Formula  Space group  Case  Functional  Remark  Result
chromium vanadium molybdenum nitride (CrV2MoN4)  P3m1, trigonal  (11-20)-oriented surface, 4.1 Å slab  DFT (PBEsol)  -  mean NN distance 1.929 Å; film thickness t from the outermost nuclear positions 2.661 Å; separation of the closest pair of atoms 1.845 Å
intermetallic TaNb3Al12  P2/m, monoclinic  Ga_Al (site 1 of 6), on 1 of 24 sublattice sites  hybrid DFT (HSE06)  -  D(E) averaged from about 0.4 eV below to about 0.4 eV above EF 0.120 states/eV per atom
barium tungsten oxide (Ba3W2O9)  R-3c, rhombohedral  Na_Ba, on 1 of 6 sublattice sites  DFT (r2SCAN)  -  substitutional energy 5.41 eV
Sc2RuPd  P4/mmm  -  DFT (LDA)  doubtful  D(E) averaged from about 0.4 eV below to about 0.4 eV above EF 0.353 states/eV per atom
Zr3PtPd2Al3  P-62m  (10-10) surface, 6.0 Å film  DFT (PBEsol)  -  surface formation energy 2.09 J m⁻²
zirconium molybdenum nitride (ZrMoN2)  P31m, trigonal  (10-10)-oriented surface, 6.0 Å slab  PET-OMat-S+D3(BJ) (machine-learned potential)  -  surface formation energy 3.12 J m⁻²
intermetallic Au3Sn4  -  (100)-cut slab, ≈8-Å-thick layer with the outermost Sn substituted by Ge, indices in the ordered crystal's lattice basis  hybrid DFT (HSE06)  -  calculated band gap 0.00 eV
barium palladium sulfide (BaPd2S4)  P21/m, monoclinic  Sb_S (next to 1 S), on 1 of 16 sublattice sites  GAM  -  cell spin magnetic moment 1 μ_B; maximum site-projected spin moment 0.249 μ_B
Ca4LiNa3Sn4Tl4  P-43m, cubic  -  DFT (r2SCAN)  doubtful: the gap is so narrow that the bands may be inverted  electron effective mass m* 0.20 m₀
ZrCoSi  P4/nmm  -  MACE-MPA-0 (machine-learned potential)  -  volume per atom 15.1 A^3/atom
ScCuGa2  Cmcm  -  PET-OMAD-S (machine-learned potential)  -  lowest optical phonon frequency at Γ (imaginary shown as negative) 89.26 cm^-1
intermetallic RuCo2CuAl4  I4/mmm, tetragonal  (100)-oriented surface, 3.9 Å slab  HSE03  -  total magnetic moment per atom 0.39 μ_B/atom
lanthanum iron zinc carbide (La2FeZnC)  P4/mmm, tetragonal  Ni_Zn, on 1 of 6 sublattice sites  SevenNet-0 (machine-learned potential)  -  substitutional energy 0.13 eV
YMnNiGe2  I-4m2  -  DFT (PBEsol)  -  formation energy per atom -0.60 eV/atom
intermetallic Fe7Pt3Ni2  P2/m, monoclinic  Mo_Fe (site 4 of 5), on 1 of 14 sublattice sites  DFT (PBEsol)  -  D(E) averaged from about 0.4 eV below to about 0.4 eV above EF 0.960 states/eV per atom; spin polarization around the Fermi energy -32.69 %; cell spin magnetic moment 37.23 μ_B; maximum site-projected spin moment 2.765 μ_B
Sc3GaN4  C2/m  (010) surface, 4.7 Å film  hybrid DFT (HSE06)  -  calculated lowest direct band-gap energy E_dir 1.478 eV
thallium indium bromide (TlInBr3)  R3, rhombohedral  Pb_In (site 2 of 2), on 1 of 6 sublattice sites  hybrid DFT (HSE06)  doubtful  cell spin magnetic moment 0.500 μ_B; maximum site-projected spin moment 0.169 μ_B
yttrium silicide (Y3Si)  Pnma, orthorhombic  (010)-oriented surface, 13.6 Å slab  DFT (LDA)  -  workfunction 3.08 eV
intermetallic V5GaAl2  -  (100)-cut slab, ~9 Å thick ({110} of the parent tetragonal lattice)  DFT (LDA)  -  D(E) averaged from about 0.2 eV below to about 0.2 eV above EF 0.897 states/eV per atom
güggenite (Cu2MgO3)  -  -  DFT (PBEsol)  -  D(E) averaged from about 0.4 eV below to about 0.4 eV above EF 0.352 states/eV per atom
Ge3N8Si3  P-6, hexagonal  Si_i⁰, supercell size: 28 atoms, reference: pure elements  optB88-vdW  doubtful: it includes the strain energy of another functional's geometry  ΔEf 2.48 eV
intermetallic Pd2Cu2Sn  C2/m, monoclinic  (001)-oriented surface, 13.6 Å slab  DFT (PBEsol)  -  surface formation energy 1.71 J m⁻²
θ-tantalum mononitride  P-6m2, hexagonal  As_Ta, on 1 of 18 sublattice sites  hybrid DFT (HSE06)  -  D(E) averaged from about 0.4 eV below to about 0.4 eV above EF 0.072 states/eV per atom
Br2F3Tl5  C2/m, monoclinic  (010)-oriented surface, 8.6 Å slab  DFT (PBEsol)  -  electron affinity χ 2.60 eV